At the PBEsol level, the band of the skeletal bend at CH bonded to two C and Hf (the lower in wavenumber of 2 such; 2 modes per cell) at the reacting site before the step O-Hf(C5H5)(OH)2* + H2O → O-Hf(OH)3* + CpH (earlier: HfCp(NMe2)3 binds at O-H and loses NMe2 as HNMe2, then H2O replaces the grafted group's NMe2 with OH, releasing HNMe2 (twice)) on SiO₂(101) (α-cristobalite, 4.9 single silanols/nm²) (1.6 nm² cell) (remark: not checked against measurements; rough, from few k-points) shows an infrared intensity (per cell, summed over both in-plane directions) of 11 km/mol.
At the rev-vdW-DF2 level, the band of the Si-H stretch of SiH bonded to three Si (one mode per cell) at the reacting site after the step PH3(g) → PH2* + H* (at two neighbouring top atoms (bare Si and bare Si)) on (111)-oriented silicon with hydrogen surface termination outside the reaction site (1.2 nm² cell) (remark: not checked against measurements; the product may have lower forms) shows an infrared intensity (per cell, field normal to the surface) of 10 km/mol.